{"compound": "tetragonal FeCo2Al3(110) surface", "space_group": "P4/mmm", "system": "8.0 Å film", "method": "GAM", "DOS within ~0.2 eV of EF [states/eV per atom]": 0.791, "spin polarisation in the vicinity of the Fermi level [%]": -32.31, "maximum spin magnetic moment on a single atom [μ_B]": 2.529}